| formula | symmetry | method | K0 [GPa] |
|---|---|---|---|
| Ca5Ni4 | C2/m | DFT-r2SCAN | 39 |
| InS3ScZn | Cmcm | DFT-r2SCAN | 36 |
| Al5Bi3O12 | Ia-3d | DFT-r2SCAN | 174 |
| Mg4RhGa | I4/mcm | DFT-r2SCAN | 63 |
| NbO8Sr6 | Fm-3m | DFT-r2SCAN | 94 |
| SrPd4Ga8 | I4/mmm | DFT-r2SCAN | 102 |
| O6PtY2Zn | P21/c | DFT-r2SCAN | 186 |
| C7H13N3 | P-1 | r2SCAN+rVV10 | 11 |
| P12Ru19Zr5 | P-62m | DFT-r2SCAN | 251 |
| Ru2Rh3Pt2 | C2/m | DFT-r2SCAN | 296 |
| Ag2CuSe4Si | I-4 | DFT-r2SCAN | 61 |
| Ag2Al7Gd3 | R-3m | DFT-r2SCAN | 89 |
| CIn2OZr4 | P-3m1 | DFT-r2SCAN | 131 |
| CaYCu2Sn2 | P-3m1 | DFT-r2SCAN | 61 |
| Ag2BiPSr2 | P3m1 | r2SCAN+rVV10 | 49 |
| CoLaZn2 | Cmcm | DFT-r2SCAN | 74 |